DFT results

Q: What does DFT (r2SCAN) give for ErKS2 [R-3m, No. 166]?
A: The compression modulus is 49 GPa.

Q: What does DFT (r2SCAN) give for IrTaMgNa [P4/nmm, No. 129]?
A: The compression modulus is 44 GPa.